Simulation summary

1. dried amorphous SiO<sub>2</sub> substrate with exposed, strained silicon sites and 1.4 × 10¹⁴ free OH groups per cm², surface O atom (bonded to Si, and to Si of the adsorbate; 0.8 Å below the adsorbate-free surface's top heavy atom) beside reacted SiH2I2 (split into HI2Si (on O) and H (on Si)), surface concentration Γ = 0.69 nm⁻²: r2SCAN+rVV10 (remark: one small patch, and a learned potential made the glass; the surface is metastable, as it has a lower form; other products may be lower) bond distance R(O–Si) 1.63 Å, substrate–adsorbate bond distance d(O–Si) 1.63 Å